Q: What does PBE0-D3(BJ) on r2SCAN+rVV10 geometries give for the reaction C=C + NH3 → C(NH2)-CH of one molecule with one C=C bond in a-C:H with 36 at.% H (modeled as C₉₆H₅₄) (at one 1.32 Å bond picked as typical, with the attacked C bonded to 3 C, and the double bond's other C to 3 C at angles of 116° and 126° to the bond) (remark: barely checked against measurements; the glass is a bond-switching model; probably about 0.2 eV too low, to judge by coupled cluster on molecules)?
A: The energy of the transition state with respect to the separated reactants (free molecule and glass) is 3.30 eV and the E_act with respect to the molecule's most favorable state next to the bond is 3.70 eV.

Q: What does ωB97X-D3(BJ) give for the product complex of the gas-phase protolysis Ru(Me-amd)2(CO)2 + (CH3)2NNH2 → Ru(CH3N(CH3)NH)(Me-amd)(CO)2 + HMe-amd (singlet; HMe-amd: N,N'-dimethylacetamidine, Me-amd: N,N'-dimethylacetamidinate)?
A: The r_H–N (bond formed during the reaction) is 1.06 Å and the Mayer bond index of the H-N bond that the reaction creates is 0.84.

Q: What does rev-vdW-DF2 give for Al(Me-amd) adsorbed on Al/Ru-terminated RuAl(110) (Me-amd: N,N'-dimethylacetamidinate)?
A: The q_ads (Bader) is 1.11 e, the adsorbate-induced work function change, one adsorbate per 1.01 nm² is -1.42 eV and the highest harmonic vibrational frequency of the adsorbate is 3057 cm⁻¹.

Q: What does r²SCAN give for the Ta_Hf–Y_Hf pair in baddeleyite-type HfO₂ (charge 0) (remark: such values missed their lab check)?
A: The initial-state shift in O 1s core-electron binding energy (ΔCEBE) from its perfect-crystal value, for a single atom 0.6 Å from the defect center is 0.23 eV, the initial-state O 1s core-level binding-energy shift relative to the perfect crystal (single atom 2.4 Å from the defect center, lower value of the 2 inequivalent sites at that distance) is -0.31 eV, the O 1s BE shift vs. defect-free bulk in the initial-state approximation (single atom 2.4 Å from the defect centre, higher-valued of 2 environments at this distance) is 0.31 eV, the initial-state shift in O 1s core-electron binding energy (ΔCEBE) from its perfect-crystal value, for a single atom 2.5 Å from the defect center is -0.32 eV, the initial-state shift in O 1s core-electron binding energy (ΔCEBE) from its perfect-crystal value, for a single atom 2.8 Å from the defect center is 0.57 eV and the initial-state shift in O 1s core-electron binding energy (ΔCEBE) from its perfect-crystal value, for a single atom 2.9 Å from the defect center is 0.15 eV.

Task: estimate the DD-RSH-CAM result for Ba on Mg's site in MgZn3Se4 in P-43m (an ordered alloy) (remark: this charge state isn't settled).
Answer: nearest-neighbour Ba–Se distance, charge state +1 2.97 Å, off-center displacement of Ba (charge state +1) 0.50 Å, nearest-neighbour Ba–Se distance, charge state 0 2.97 Å and off-center displacement of Ba (charge state 0) 0.09 Å

Q: What does LAK ΔSCF on r2SCAN geometries give for an In atom (neighbours O at 2.07, 2.12, 2.20 and 2.23 Å; H at 1.78 Å; nearest metal Ga at 3.02 Å; 1.78 Å from the defect) at an O vacancy with one H 2.6 Å away (charge -1; as H on metal; the missing O was bonded to 3 In; the metals nearest to the vacant site are In at 1.5 Å, In at 2.0 Å, In at 2.3 Å, Ga at 3.1 Å and Zn at 3.2 Å) in amorphous phase of In-Ga-Zn-O with 2:3:1 cation stoichiometry (remark: not checked against measurements; a learned potential made the glass; metals trap two of the electrons, and in HSE06 such forms are almost never as stable as charge +1; without the cell's charged background, about 0.2 eV higher per unit of positive charge)?
A: The ΔBE(In 3d) relative to the In mean in the defect-free film is -0.53 eV.

Task: estimate the r2SCAN+rVV10 result for the reaction O-H* + Sn(OMe)4 → O-Sn(OMe)3* + MeOH (first ligand exchange) on β-Ga₂O₃(010), hydroxylated, terminal OH 5.8 nm⁻², bridging OH 5.8 nm⁻² (1.37 nm² cell) (remark: not checked against measurements).
Answer: reaction energy ΔE, separated reactants → separated products -0.90 eV, reaction energy at the most stable site found, from separated reactants to separated products -2.99 eV, reaction energy from separated reactants to adsorbed products, before desorption -2.38 eV and E_des of the gaseous product 1.48 eV

Q: What does ωB97X-D3(BJ) give for the gas-phase ligand exchange CrO2Cl2 + Al(N(CH3)2)3 → CrO2(N(CH3)2)Cl + Al(N(CH3)2)2Cl?
A: The length of the reacting Cr–Cl bond in the first reactant is 2.11 Å, the first-reactant Mayer bond order for the Cr–Cl bond that undergoes reaction is 1.05, the Hirshfeld atomic charge on chromium in reactant 1 is 0.70 e, the length of the reacting Al–N bond in the second reactant is 1.78 Å, the Al–N Mayer bond order in the second reactant (reacting bond) is 1.11 and the q_Hirshfeld(Al) in reactant 2 is 0.58 e.

Task: estimate the r2SCAN-D4/SMD//B3LYP-D4 result for the aqueous-phase oxidation of GeH₂(SiH₃)-SiH₃ (a model cluster for SiGe) with H₂O₂ at the Ge-Si bond (no further explicit waters, etchant at 1 mol/L, one-step oxidation) (remark: this method missed its lab check; another saddle is lower in this method; ωB97M-V's barriers for Ge and SiGe are far above those from measured etch rates).
Answer: largest free energy barrier at 25 °C measured from the reactants or any preceding minimum 156.2 kJ/mol and lg(k/s⁻¹) per bond from Eyring theory at 25 °C and c(etchant) = 1 mol/L -14.6

Q: What does HSE06 ΔSCF on r2SCAN+rVV10 geometries give for a C atom (in C12H33N4Zr; bonded to 2 H, N and C; C-N 1.45 Å, C-C 1.52 Å; one of 3 alike) of reacted Zr(NEtMe)4 (turned into C12H33N4Zr (with H from the slab, on O)) on β-Si₃N₄(0001) termination carrying 6.0 OH + 6.0 NH per nm² (coverage 0.67 per nm²) (remark: not checked against measurements; the surface is metastable, as it has a lower form; other products may be lower)?
A: The ΔBE C 1s vs. C bonded to 2 H, N and C in Zr(NEtMe)4(g) is -0.19 eV.

Task: estimate the PBE0-D3(BJ) result for the gas-phase reaction TiCpI3 → TiCpI2 + I.
Answer: ΔrS(298 K, 1 bar) 143 J/(mol K)

Task: estimate the r2SCAN ΔSCF result for a Ti atom (bonded to 1 C at 2.12 Å, 4 Al at 2.80 to 3.05 Å and 4 Ti at 2.90 to 2.93 Å; 2.1 Å from the defect's centre; 4.1 Å into the electrode from the electrode's outer plane) at a C vacancy (2.0 Å into the electrode from the electrode's outer plane) in a stack of amorphous HfO₂ film with Ti₃AlC(001) top and bottom electrodes (remark: atoms' shifts narrowly missed their lab check; one small model of the interface; the stack's own moments are left out).
Answer: Ti 2p3/2 core-electron binding energy (CEBE) from the Fermi level, with one-line calibration to experiment 454.06 eV and Ti 2p XPS peak shift on the binding-energy scale, measured from the mean position inside the defect-free electrode -0.16 eV

Task: estimate the r2SCAN+rVV10 result for a shorted metal-ferroelectric-metal structure of Pca2_1 Hf₀.₅Zr₀.₅O₂(001) with N-terminated TiN(111) as top and bottom electrodes (8 cation planes thick, ordered alloy, rock-salt TiN strained to fit the film, abrupt single-domain model, polarization counted from cubic fluorite, with 1 O removed for each outermost cation at its top interface, polarized away from the top interface) (remark: not checked against measurements).
Answer: zero-field OOP polarization of the mid-film geometry (ref. cubic fluorite) 73.1 μC/cm2, electric flux density at the center of the film 78.9 μC/cm2, out-of-plane strain εzz in the middle of the film (vs. bulk at the same in-plane lattice constants) -1.0 % and mean bulk cation–anion polar displacement along the out-of-plane direction 0.29 Å

Q: What does r²SCAN give for the recoil ejection of AlCl from the surface of Cl/Al(111) at a coverage of 1.2 atoms/nm² (kick along the outward normal to the group fragment of 1 Al and 1 Cl as a whole, which has 6 Al-Al bonds to the surface and whose Al lies 2.18 Å below the highest atom, 0.83 nm² cell at 0 K)?
A: The average Al-Al bond length to the surface before the kick is 2.86 Å, the pre-kick Al-Cl bond length in the group is 2.18 Å, the group Bader charge q_Bader before recoil is 0.00 e, the net atomic charge from Bader analysis of the Al atom about to be kicked is 0.83 e and the average Bader charge on the bonded Al neighbours prior to recoil is -0.01 e.

Task: estimate the r²SCAN result for Sr/Si co-doped zinc-blende GaN (8.33% Sr and 8.33% Si, as fractions of cation sites) (stress-free, one quasi-random Ga40Sr4Si4N48 cell) (remark: not checked against measurements).
Answer: a-axis length 4.553 Å

Task: estimate the HSE result for a V_O–F pair near the monoclinic HfO₂(001)/amorphous SiO₂ heterointerface (0.2 Å into the monoclinic HfO2 from interface 1) (remark: one site in one model; the defect moves or rebonds away from this site; its depth differs with its charge).
Answer: integrated spin density in charge state -1 0.00 μB, d(F–Hf), shortest bond of the F atom, q = -1 2.093 Å and IAO-based partial atomic charge on F at total charge -1 -0.47 e

Q: What does rev-vdW-DF2 give for CH₃-precovered (5.4 nm⁻²), Si-terminated CoSi₂(111) with adsorbed SiH₃ (1.12 nm² cell) (remark: the surface itself rearranges)?
A: The q_ads (Bader) is -0.20 e, the ΔΦ (after minus before adsorption) is -0.04 eV and the highest harmonic vibrational frequency of the adsorbate is 2105 cm⁻¹.

Q: What does HSE06 on r2SCAN geometries give for a Zn atom (bonded to 5 O; 3.13 Å from the defect) at interstitial H (charge +1; as a hydroxyl; nearest metals Ga at 2.4 Å, Ga at 2.4 Å, Ga at 2.6 Å, Zn at 2.7 Å and Zn at 3.1 Å) in Ga-Zn-O in the amorphous phase (Ga:Zn at. ratio 5:1) (remark: such values missed their lab check; a learned potential made the glass)?
A: The C_Q(⁶⁷Zn) is -27.5 MHz.

Q: What does r2SCAN+rVV10 with HSE06 band edges give for the Ta_Al defect in Al₂SbAs in No. 115 (an ordered alloy, in the growth that favours it most, with chemical potentials relative to the elements of -0.44 eV for Ta and -0.34 eV for Al) (remark: not checked against measurements)?
A: The charge-state +2 formation energy (EF at the VB maximum) is 2.00 eV, the charge-state +1 formation energy (EF at the VB maximum) is 2.21 eV, the charge-state 0 formation energy (EF at the VB maximum) is 2.88 eV, the charge-state -1 formation energy (EF at the VB maximum) is 4.59 eV and the defect formation enthalpy with the Fermi energy at midgap is 2.88 eV.

Q: What does harmonic transition-state theory on r2SCAN+rVV10//rev-vdW-DF2 give for the reaction HfH(cyclo[CCHCHCHCH])Cp(NH)* → HfHCp(NH)* + cyclo[CCHCHCHCH]* on Hf/N-terminated HfN(100) (remark: the same calculation in rev-vdW-DF2 missed its lab check on barriers; only an estimate, as no saddle converged)?
A: The log10(kf/s⁻¹) at 200 °C is -3.3, the log10(kf/s⁻¹) at 300 °C is -0.6, the log10(kf/s⁻¹) at 400 °C is 1.4 and the log10 of the reverse rate constant in s⁻¹ at 300 °C, per site at unit coverages is 4.3.

Q: What does r2SCAN+rVV10 give for a shorted metal-ferroelectric-metal structure of Pca2_1 Hf₀.₅Zr₀.₅O₂(001) with O-terminated RuO₂(100) as top and bottom electrodes (8 cation planes thick, ordered alloy, rutile RuO2 strained to fit the film, abrupt single-domain model, polarization counted from cubic fluorite, with 1/2 O added for each outermost cation at its top interface, polarized toward the top interface, planes counted from the interface that the polarization points away from) (remark: not checked against measurements)?
A: The out-of-plane polar off-centering of cations relative to anions in cation plane 2 is 0.28 Å, the out-of-plane polar off-centering of cations relative to anions in cation plane 3 is 0.30 Å, the out-of-plane polar off-centering of cations relative to anions in cation plane 4 is 0.31 Å, the out-of-plane polar off-centering of cations relative to anions in cation plane 5 is 0.31 Å, the out-of-plane polar off-centering of cations relative to anions in cation plane 6 is 0.33 Å and the out-of-plane polar off-centering of cations relative to anions in cation plane 7 is 0.32 Å.

Q: What does r2SCAN+rVV10 on r2SCAN geometries give for a single Sc atom inserted into an organosilicate glass network (SiCOH) with a 2:3 ratio of methyl groups to Si atoms (charge 0, mean over cells' lowest sites) (remark: not checked against measurements; the glass is a bond-switching model)?
A: The solution energy relative to bulk Sc is 0.93 eV and the solution energy relative to a free Sc atom is -3.27 eV.

Task: estimate the r²SCAN result for an O atom (bonded to 1 In, 1 Ga and 2 Zn; 1.91 Å from the defect) at interstitial H (charge +1; as a hydroxyl; nearest metals Zn at 2.4 Å, Zn at 2.4 Å, Zn at 2.5 Å, Zn at 2.7 Å and In at 2.7 Å) in amorphous phase of In-Ga-Zn-O with 1:1:4 cation stoichiometry (remark: such values missed their lab check; a learned potential made the glass).
Answer: ¹⁷O QCC (C_Q) 2.36 MHz and electric field gradient asymmetry parameter 0.45

Q: What does r2SCAN+rVV10 give for the band of the umbrella of CH3 bonded to Al (2 modes per cell) at the reacting site after the step O-SiMe3* + AlMe3 → O-AlMe2* + SiMe4 (earlier: SiMe3(NMe2) binds at O-H and loses NMe2 as HNMe2) on α-cristobalite SiO₂(101) surface with 4.9 single silanol groups per nm² (1.6 nm² cell) (remark: not checked against measurements; the product may have lower forms)?
A: The IR intensity per cell with the field normal to the surface is 16 km/mol.

Q: What does r²SCAN give for an In atom (bonded to 6 O; 3.70 Å from the defect) at an O vacancy with one H 2.5 Å away (charge -1; as H on metal; the missing O was bonded to 3 In and 1 Ga; the metals nearest to the vacant site are Ga at 1.6 Å, In at 2.1 Å, In at 2.2 Å, In at 2.4 Å and In at 3.6 Å) in amorphous phase of In-Ga-Zn-O with 10:1:1 cation stoichiometry (remark: not checked against measurements; a learned potential made the glass; the structure isn't a minimum in HSE06; metals trap two of the electrons, and in HSE06 such forms are almost never as stable as charge +1; without the cell's charged background, about 0.2 eV higher per unit of positive charge; with the core hole its sign may differ)?
A: The In 1s BE shift (initial state only) vs. mean In BE of the defect-free film is -0.04 eV and the ΔEB(In 1s, initial state) with respect to the same site in the defect-free cell is -0.06 eV.

Q: What does HSE06 on r2SCAN geometries give for an O atom (bonded to 1 In and 2 Ga; 3.88 Å from the defect) at interstitial H (charge -1; as a hydroxyl; nearest metals In at 2.5 Å, In at 2.5 Å, In at 2.5 Å, Ga at 2.9 Å and Ga at 3.1 Å) in In-Ga-O in the amorphous phase (In:Ga at. ratio 1:2) (remark: such values missed their lab check; a learned potential made the glass; metals trap two of the electrons, and in HSE06 such forms are almost never as stable as charge +1; includes a lasting rearrangement of the glass)?
A: The ¹⁷O QCC (C_Q) is 3.87 MHz.

Q: What does ωB97M-V/SMD//B3LYP-D4 give for the second transition state in the aqueous oxidation of the Si-Si bond of Si(SiH₃)₂F-SiH₃ (a cluster model of silicon) by ClO⁻ (3 further explicit waters, etchant at 1 mol/L, multistep oxidation; at this point: Si-O forms, Si-Si breaks and O-Cl breaks)?
A: The WBI of the Si–Si bond to the leaving group is 0.73, the charge of the central Si in Knizia's intrinsic atomic orbital scheme is 0.67 e and the intrinsic atomic orbital (IAO) charge of the departing silicon is 0.41 e.

Q: What does LAK on r2SCAN geometries give for an O atom (bonded to 2 In and 1 Zn; to 3 In and 1 Zn without the defect; 3.26 Å from the defect) at an O vacancy (charge 0; the missing O was bonded to 2 In and 2 Zn; nearest metals In at 1.7 Å, Zn at 2.1 Å, Zn at 2.4 Å, In at 2.6 Å and Zn at 3.2 Å) in amorphous In-Zn oxide (In:Zn = 1:2) (remark: such values missed their lab check; a learned potential made the glass; it may ionize in a larger cell; the sign means little, as η is near 1)?
A: The ¹⁷O QCC (C_Q) is -1.70 MHz.

Task: estimate the r2SCAN+rVV10//rev-vdW-DF2 result for CH₃CH₂I* → C₂H₅* + I* on Ru(0001) precovered with 11.8 F/nm² (1.02 nm² cell) (remark: the same calculation in rev-vdW-DF2 missed its lab check on clean surfaces' barriers; the barrier may be far too high, as the path may not begin at the reactant's lowest pose; only an estimate, as no saddle converged).
Answer: activation energy from the adsorbed reactant 1.80 eV, transition-state level on the energy profile, with the gas-phase reactant as zero 0.37 eV and transition-state destabilisation relative to the clean surface, both energies referenced to the gas (positive = less stable) 1.88 eV

Task: estimate the r2SCAN+rVV10 result for O adsorbed on free-standing single-layer SnO (remark: at one charge the adatom has sunk in, nearly as a split interstitial; such values missed their lab check).
Answer: (2-/0) level relative to the valence band maximum 2.29 eV, (2-/0) level's depth below the conduction band minimum 1.13 eV and ε(0/-2) vs. vacuum -3.56 eV

Q: What does HSE give for a Bi substitutional on Al in alpha-Al2O3 in R-3c, #167 (charge +1, spin 1/2, about C3 symmetry, nucleus: O with 3 Al at 1.87 to 2.01 Å and 1 Bi at 2.22 Å, 2.22 Å from the atom with the most spin, mean of 3 alike)?
A: The ¹⁷O HFC principal value Aii (lowest in magnitude) is -9.20 MHz, the intermediate-magnitude principal value of the ¹⁷O hyperfine tensor is -9.33 MHz, the principal component of A(¹⁷O) with the largest absolute value is -40.7 MHz and the core-polarization contribution to the ¹⁷O isotropic hyperfine coupling constant is 8.37 MHz.

Q: What does optB86b-vdW on r2SCAN geometries give for Sb on Ni's site in Ni2Al3 in P-3m1 (remark: not checked against measurements; may not be converged with the cell's size)?
A: The heat of solution of antimony (references: bulk Sb and bulk Ni) is 3.51 eV.